## AlBaSn₃ in I4mm, tetragonal
r2SCAN results
mean Bader effective charge QB of Ba: 1.29 e
mean Bader effective charge QB of Al: 0.81 e
mean Bader effective charge QB of Sn: -0.70 e